ordered Cd$_{0.25}$Hg$_{0.75}$O (Pm, No. 6), -2% biaxial strain in the (010) plane by rVV10 (remark: without LO-TO splitting) -> highest zone-center phonon frequency 547 cm⁻¹
C$_{3}$Si (Pmma, No. 51) by HSE06 hybrid DFT (remark: without LO-TO splitting) -> highest zone-center phonon frequency 1165 cm⁻¹
Al2In2PAsSb2 (Fmm2), -2% uniaxial strain along [100] by HSE06 hybrid DFT (remark: without LO-TO splitting) -> highest zone-center phonon frequency 380 cm⁻¹
SrHOI (P6$_{3}$mc, No. 186) by r2SCAN meta-GGA (remark: without LO-TO splitting) -> highest zone-center phonon frequency 3719 cm⁻¹
KAgTe (P63/mmc) by DFT (PBEsol) (remark: without LO-TO splitting) -> highest zone-center phonon frequency 150 cm⁻¹
Nb2CuC (R-3m) by r2SCAN meta-GGA (remark: without LO-TO splitting) -> highest zone-center phonon frequency 629 cm⁻¹
In$_{2}$NP (P3m1, No. 156), +0.75% biaxial strain in the (0001) plane by DFT (PBEsol) (remark: without LO-TO splitting) -> highest zone-center phonon frequency 523 cm⁻¹
R-phase bismuth iron oxide, -3% biaxial strain in the (0001) plane, other dimensions held by MACE-MPA-0 (machine-learned potential) (remark: without LO-TO splitting) -> highest zone-center phonon frequency 474 cm⁻¹ [expt.: unstrained BiFeO3 (R3c): highest zone-centre phonon 598.84 cm⁻¹ (E mode, highest Raman-active mode)]
CaAsH (P21/m) by PBEsol0+SOC (remark: without LO-TO splitting) -> highest zone-center phonon frequency 1998 cm⁻¹
Ga$_{7}$AlN$_{5}$As$_{3}$ (P3m1, No. 156) by r2SCAN meta-GGA (remark: without LO-TO splitting) -> highest zone-center phonon frequency 615 cm⁻¹
CaZnSi (I4$_{1}$md, No. 109) by HISS (remark: without LO-TO splitting) -> highest zone-center phonon frequency 330 cm⁻¹
quaternary Heusler MnCoNiSn by MACE-MPA-0 (machine-learned potential) (remark: without LO-TO splitting) -> highest zone-center phonon frequency 203 cm⁻¹